Calculated properties

InTl3C3 in P-6m2 | PET-MAD-S 1.6 (machine-learned potential) | formation energy per atom 1.40 eV/atom